Calculated properties

Q: What does HSE06 give for Tb<sub>6</sub>BeI<sub>12</sub> in R-3, No. 148?
A: The HSE06 frequency of the most intense IR mode is 450 cm^-1, the HSE06 integrated intensity of the strongest infrared band is 3576 km/mol per formula unit, the summed intensity of all IR-active modes per unit volume with the HSE06 hybrid functional is 8.73 km/mol per Å³, the relative contribution of the most intense peak to the total infrared intensity at the HSE06 level is 54 % and the maximum phonon frequency ω<sub>max</sub> at Γ (HSE06, no NAC) is 465 cm^-1.

Task: estimate the HSE06+D3 result for SnS in Pnma, No. 62 (remark: with a line 89% as strong at 186 cm⁻¹).
Answer: HSE06 frequency of the most intense IR mode 161 cm^-1

Task: estimate the HSE06 result for RbPrZnS<sub>3</sub> in Pnma, No. 62 (remark: with a line 88% as strong at 202 cm⁻¹).
Answer: HSE06 frequency of the most intense IR mode 187 cm^-1

Q: What does HSE06 give for Ba<sub>2</sub>CeO<sub>4</sub> in P-62m, No. 189 (remark: with a line 90% as strong at 158 cm⁻¹)?
A: The HSE06 frequency of the most intense IR mode is 368 cm^-1.